Calculated properties

Rh₅Cu (space group #123), (101) face, 10.4 Å film; r2SCAN meta-GGA; surface energy per unit area: 2.42 J/m2
TaAu₅ (space group #189), (10-10) face, 4.3 Å film; DFT (PBEsol); surface energy per unit area: 1.55 J/m2
Li₂Ba₂ZrS₅ (space group #12), (010) face, 6.0 Å film; PET-OMat-S (machine-learned potential); surface energy per unit area: 0.65 J/m2
K3VO4 (space group I-42m), (100) surface, 5.6 Å film; BLYP (remark: doubtful: it includes the strain energy of another functional's geometry); surface energy per unit area: 0.34 J/m2
Rb4HfTe4 (space group I-42m), (110) surface, 15.7 Å film; DFT (PBEsol); surface energy per unit area: 0.20 J/m2
InGaAlP₃ (space group #9), (010) face, 11.9 Å film; HSE06 hybrid DFT; surface energy per unit area: 0.86 J/m2
alpha-PbO2-type tin dioxide, (110) face, 7.3 Å film; MACE-MPA-0 (machine-learned potential); surface energy per unit area: 1.20 J/m2
MnNi5 (space group Cmmm), (010) surface, 10.5 Å film; SevenNet-l3i5 (machine-learned potential); surface energy per unit area: 2.05 J/m2